Calculated properties

Task: estimate the G0W0@ωB97X-D3(BJ)//ωB97X-D3(BJ) result for gaseous Al(NMe2) (name: (dimethylamido)aluminium) (remark: not checked against measurements).
Answer: ionisation energy of occupied level 8, counted from the highest, degenerate levels grouped 16.2 eV, ionisation energy of occupied level 9, counted from the highest, degenerate levels grouped 20.2 eV, ionisation energy of occupied level 10, counted from the highest, degenerate levels grouped 23.0 eV and ionisation energy of occupied level 11, counted from the highest, degenerate levels grouped 27.3 eV

Q: What does G0W0@ωB97X-D3(BJ)//ωB97X-D3(BJ) give for gaseous SnCl3(OiPr) (name: trichloro(isopropoxo)tin) (remark: not checked against measurements)?
A: The ionisation energy of occupied level 8, counted from the highest, degenerate levels grouped is 14.1 eV, the ionisation energy of occupied level 9, counted from the highest, degenerate levels grouped is 14.2 eV, the ionisation energy of occupied level 10, counted from the highest, degenerate levels grouped is 15.3 eV, the ionisation energy of occupied level 11, counted from the highest, degenerate levels grouped is 15.8 eV, the ionisation energy of occupied level 12, counted from the highest, degenerate levels grouped is 16.3 eV and the ionisation energy of occupied level 13, counted from the highest, degenerate levels grouped is 17.7 eV.

Q: What does G0W0@ωB97X-D3(BJ)//ωB97X-D3(BJ) give for gaseous Te(NH2)(NHtBu) (name: amido(tert-butylamido)tellurium) (remark: not checked against measurements)?
A: The ionisation energy of occupied level 8, counted from the highest, degenerate levels grouped is 13.3 eV, the ionisation energy of occupied level 9, counted from the highest, degenerate levels grouped is 14.0 eV, the ionisation energy of occupied level 10, counted from the highest, degenerate levels grouped is 14.6 eV, the ionisation energy of occupied level 11, counted from the highest, degenerate levels grouped is 15.4 eV, the ionisation energy of occupied level 12, counted from the highest, degenerate levels grouped is 16.1 eV and the ionisation energy of occupied level 13, counted from the highest, degenerate levels grouped is 16.5 eV.

Task: estimate the G0W0@ωB97X-D3(BJ)//ωB97X-D3(BJ) result for gaseous SnCl2 (name: tin dichloride) (remark: not checked against measurements).
Answer: ionisation energy of occupied level 8, counted from the highest, degenerate levels grouped 24.8 eV